Calculated properties

| Crystal | Symmetry | System | Functional | Remark | Formation enthalpy [eV] |
|---|---|---|---|---|---|
| CsLiTlBi | R3m | neutral Bi interstitial, 32-atom cell, from the pure elements | PET-OMat-S+D3(BJ) (machine-learned potential) | - | 0.67 |
| Hf6PtAl2 | P-62m | neutral H interstitial, 27-atom cell, from the pure elements | vdW-DF3-opt1 | doubtful: it includes the strain energy of another functional's geometry | -0.82 |
| HfPd2P2 | P-3m1 | neutral Pd vacancy, 30-atom cell, from the pure elements | LAK | doubtful: it includes the strain energy of another functional's geometry | 0.63 |
| GaTl2LiF6 | #164 | neutral lithium self-interstitial, 30-atom cell, from the pure elements | r2SCAN-L | doubtful: it includes the strain energy of another functional's geometry | 0.46 |
| UCu4Al8 | I4/mmm | neutral B interstitial, 26-atom cell, from the pure elements | HSE06 | doubtful: it includes the strain energy of another functional's geometry | 1.19 |
| AgIrRu6 | #123 | neutral interstitial oxygen atom, 32-atom cell, from the pure elements | HSE06 | doubtful: it includes the strain energy of another functional's geometry | -0.24 |
| AlCuPt2 | #139 | neutral platinum-on-copper antisite defect, 32-atom cell, from the pure elements | r2SCAN+SOC | doubtful: it includes the strain energy of another functional's geometry | 0.78 |
| Mg4BaGeSi2 | #123 | neutral missing barium atom, 32-atom cell, from the pure elements | HSE06 | doubtful: it includes the strain energy of another functional's geometry | 3.35 |
| GdTlS2 | R-3m | neutral S vacancy, 28-atom cell, from the pure elements | r2SCAN | - | 4.28 |
| Pd6FeW | #123 | neutral missing tungsten atom, 32-atom cell, from the pure elements | PET-OMat-S (machine-learned potential) | - | -0.07 |
| In2PdPtBa | #129 | neutral missing indium atom (4-fold site), 30-atom cell, from the pure elements | rev-vdW-DF2 | doubtful: it includes the strain energy of another functional's geometry | 1.81 |
| Pd6InSb | P-6m2 | neutral N interstitial, 24-atom cell, from the pure elements | MACE-MPA-0 (machine-learned potential) | - | 2.61 |
| WTi8CrC10 | C2/m | neutral Ti vacancy (site 2 of 4), 40-atom cell, from the pure elements | PBEsol | doubtful | 8.98 |
| Ti4ZrN2 | #166 | neutral missing titanium atom (site 1 of 2), 28-atom cell, from the pure elements | HSE06 | doubtful: it includes the strain energy of another functional's geometry | 2.93 |
| TiNi2Cu | P4/mmm | neutral Ti-on-Ni antisite, 32-atom cell, from the pure elements | AM05 | doubtful: it includes the strain energy of another functional's geometry | 1.27 |
| Nb2TiSiC4 | P3m1 | neutral C vacancy (next to 4 Nb), 32-atom cell, from the pure elements | revTPSS | doubtful: it includes the strain energy of another functional's geometry | 0.11 |
| AlFe4Hf | #216 | neutral missing iron atom, 24-atom cell, from the pure elements | HSE06 | doubtful: it includes the strain energy of another functional's geometry | 0.93 |
| Al2CuNi2Ti | #38 | neutral missing aluminum atom (next to 4 Al, 2 Cu, 6 Ni and 2 Ti), 24-atom cell, from the pure elements | HSE06 | doubtful: it includes the strain energy of another functional's geometry | 1.85 |
| B2 PdCa | - | neutral missing palladium atom, 32-atom cell, Ca-rich | PBEsol | - | -0.28 |
| Ga2AlN3 | P-4m2 | neutral N vacancy (site 1 of 3), 48-atom cell, from the pure elements | PET-OMat-S (machine-learned potential) | - | 2.63 |
| In4P2AsSb | #115 | neutral arsenic-on-phosphorus antisite defect, 32-atom cell, from the pure elements | PBEsol | - | -0.02 |
| HfY2CaP4 | #10 | neutral missing yttrium atom (site 2 of 2), 32-atom cell, from the pure elements | SevenNet-0 (machine-learned potential) | - | 5.73 |
| RhTa2C | #166 | neutral missing carbon atom, 28-atom cell, from the pure elements | r2SCAN | - | 2.59 |
| Ru4ZrHf3 | #47 | neutral interstitial hydrogen atom, 32-atom cell, from the pure elements | r2SCAN+SOC | doubtful: it includes the strain energy of another functional's geometry | 0.34 |
| InAl2PAs2 | P3m1 | neutral As-on-In antisite (next to 3 As and 1 P), 48-atom cell, from the pure elements | HSE06 | doubtful: it includes the strain energy of another functional's geometry | 1.81 |
| HgCs2F6 | #225 | neutral cesium self-interstitial, 36-atom cell, from the pure elements | HSE06 | doubtful: it includes the strain energy of another functional's geometry | -5.24 |
| AlMo4Nb2Ti | #166 | neutral aluminum-on-molybdenum antisite defect (14-fold site), 32-atom cell, from the pure elements | PET-MAD-S 1.6 (machine-learned potential) | - | -1.02 |
| Pt2LaSrP2 | #164 | neutral strontium-on-lanthanum antisite defect, 24-atom cell, from the pure elements | PBEsol | - | 1.09 |
| Zn3PdSr4 | #25 | neutral missing zinc atom (site 1 of 3), 32-atom cell, from the pure elements | r2SCAN+SOC | doubtful: it includes the strain energy of another functional's geometry | 0.77 |
| IrBa2O4 | #139 | neutral missing iridium atom, 35-atom cell, from the pure elements | rSCAN | doubtful: it includes the strain energy of another functional's geometry | 1.45 |
| Ti2InS | R3m | neutral In vacancy, 28-atom cell, from the pure elements | r2SCAN+D3(BJ)-ATM | - | 2.57 |
| TaTi7C4 | #160 | neutral interstitial nitrogen atom, 24-atom cell, from the pure elements | PBEsol | - | -4.26 |